Within r2SCAN+rVV10, the band of the O-H stretch of weakly hydrogen-bonded OH bonded to Si (the lower in wavenumber of 2 such; one mode per cell) at the reacting site before the step O-H* + RuCp2 → O-Ru(C5H5)* + CpH on low-cristobalite SiO2(101) (single-silanol coverage: 4.9 nm⁻²) (computational cell 1.6 nm² in area) is found to have a mean length of the stretching bonds of 0.968 Å, a Cartesian force constant between the bond's two atoms (along the bond) of 47.1 eV/Å² and a hydrogen-bond length from H to O of 2.30 Å.